DFT results

compound, space group, system, method, remark, result
theta-aluminum oxide, -, "vacancy-mediated Cl diffusion on the O sublattice, path: the lowest for long-range travel along one line, charge +1", r2SCAN meta-GGA, a doubtful electronic state; not checked against measurements, migration energy barrier 4.40 eV
amorphous In-Ga-Zn oxide (In:Ga:Zn = 2:1:3), -, "In atom (neighbours O at 2.08, 2.08, 2.15, 2.23 and 2.25 Å; nearest metal Ga at 2.91 Å; 2.35 Å from the defect) at an O vacancy (charge +2; the missing O was bonded to 2 In and 1 Zn; nearest metals In at 2.3 Å, In at 2.5 Å, Zn at 2.8 Å, Ga at 2.9 Å and Ga at 3.0 Å)", LAK ΔSCF on r2SCAN geometries, "not checked against measurements; a learned potential made the glass; without the cell's charged background, about 0.2 eV higher per unit of positive charge", In 3d core-level shift (CLS) from the mean In binding energy in the pristine film 0.24 eV
clean Cu2O(111) surface, -, "surface Cu atom (bonded to O, and to Cl of the adsorbate; 0.7 Å below the adsorbate-free surface's top heavy atom) beside reacted SiHCl3 (split into Cl2HSi (on Cu and O) and Cl (on Cu)), coverage 0.81 per nm²", HSE06 ΔSCF on r2SCAN+rVV10 geometries, "its lab check passed, but had no case like this; another termination may be more stable; the surface is metastable, as it has a lower form; includes a rearrangement of the slab; its calibration, in a metal, may not carry over; other products may be lower; less sure for a transition metal in a compound", "Cu 2p3/2 core ionization energy (relative to the vacuum level of the surface with no adsorbate, calibrated using one experimental peak) 937.80 eV"
(101) face of α-cristobalite (SiO2) bearing 4.9 single silanols (≡Si–OH) per square nanometre, -, "reaction O-SiH3* + O → O-SiH2* + OH (hydrogen abstraction by a radical; following O-H* + SiH3(NiPr2) → O-SiH3* + HNiPr2; the grafted Si is bonded to one O of the surface), 1.63 nm² cell", rev-vdW-DF2//r2SCAN+rVV10, not checked against measurements, "E(separated products) − E(separated reactants) -0.67 eV; reaction energy ΔE from non-interacting reactants to adsorbed products, desorption not included -1.24 eV; desorption energy of the gas-phase product 0.56 eV"
wurtzite AlN, P63mc, "Ir on Al's site, net spin 1 μB at charge +1 and 2 μB at charge 0", HSE06 hybrid DFT, -, transition level ε(0/1+) measured from the VBM 2.30 eV; transition level ε(0/1+) measured down from the CBM 3.30 eV
reaction TaH3(NH3)Cp2* → TaH3Cp2* + NH3* on N-terminated ε-TaN(10-11), -, -, harmonic transition-state theory on optB88-vdW//rev-vdW-DF2, "the same calculation in rev-vdW-DF2 missed its lab check on barriers; an adsorbate's ring lies on the surface, and has nearly left its metal", "log10 of the forward rate coefficient in s⁻¹ at 200 °C 6.8; log10 of the forward rate coefficient in s⁻¹ at 300 °C 7.9; log10 of the forward rate coefficient in s⁻¹ at 400 °C 8.7; log10 of the site-normalized backward rate constant in s⁻¹ at unit coverages, 300 °C -7.3"
monoclinic zirconium dioxide, P2_1/c, "defect pair of Zr-site Sc and O-site C, charge +1, spin 1, on the O site with 3 Zr at a mean 2.09 Å, about C1 symmetry, nucleus: Zr with 6 O at 2.04 to 2.33 Å and 1 C at 2.46 Å, 2.46 Å from the atom with the most spin", DD-PBE0 on HSE06 geometries, "the sign means little, as η is near 1", quadrupole interaction constant eQV_zz/h for zirconium-91 -38.2 MHz
monoclinic HfO2, P21/c, "Si on Hf's site next to a vacancy of O, on the O site with 3 Hf neighbours at a mean 2.08 Å, net spin 1 μB at charge +1 and 0 μB at charge 0, in a metastable form at charge 0", HSE06 hybrid DFT, one charge is never the lowest (negative U); such values missed their lab check, energy released on relaxing charge state +1 from the equilibrium geometry of charge state 0 to its own 1.76 eV; Huang–Rhys S of the final charge state +1 after a vertical transition at the geometry of charge state 0 51; effective phonon frequency ħΩ for charge state +1 in the +1/0 configuration coordinate diagram 31 meV; energy released on relaxing charge state 0 from the equilibrium geometry of charge state +1 to its own 1.14 eV; Huang–Rhys S of the final charge state 0 after a vertical transition at the geometry of charge state +1 34; effective phonon frequency ħΩ for charge state 0 in the +1/0 configuration coordinate diagram 28 meV